{"formula": "4H-silicon carbide", "case": "pair made of a substitutional nitrogen impurity at the carbon site and a substitutional beryllium impurity at the silicon site (NC–BeSi), 4H polytype, charge 0, spin 1/2, on the hexagonal site of C and the hexagonal site of Si, about Cs symmetry, nucleus: C with 3 Si at 1.86 Å, with the most spin", "xc": "r²SCAN on HSE06 geometries", "remark": "in a test radical the isotropic part was over 25% off the all-electron value", "¹³C Fermi contact term a [MHz]": 91.9, "¹³C anisotropic hyperfine parameter b (A∥ = a + 2b) [MHz]": 46.2}
{"formula": "C (carbon)", "sg": "Fd3̄m", "case": "iron at a substitutional site (FeC), charge +1, spin 1/2, about D2d symmetry, nucleus: C with 4 C at 1.51 to 1.55 Å, 2.56 Å from the atom with the most spin, mean of 8 alike", "xc": "DD-PBE0 on HSE06 geometries", "¹³C Fermi contact term a [MHz]": 4.59, "¹³C anisotropic hyperfine parameter b (A∥ = a + 2b) [MHz]": 1.37, "spin-up minus spin-down electron count in the atom's Voronoi cell [electrons]": 0.003}